Computed values

crystal; symmetry; theory; result
tetragonal Ag₂CaBa₂; No. 127; r2SCAN; "interband part of Im ε(ω) at a photon energy of 0.5 eV 66; interband part of Im ε(ω) at a photon energy of 0.75 eV 46; interband part of Im ε(ω) at a photon energy of 1 eV 35; interband part of Im ε(ω) at a photon energy of 1.25 eV 22; interband part of Im ε(ω) at a photon energy of 1.5 eV 15; interband part of Im ε(ω) at a photon energy of 2 eV 7.1"
triclinic C₈H₆F₃N₅O₂; No. 2; r2SCAN+rVV10 shifted to the HSE06 gap; "principal refractive index at 589 nm (50° from b) 1.45; principal refractive index at 589 nm (40° from b) 1.79; refractive index (589 nm, 44° from c) 1.95"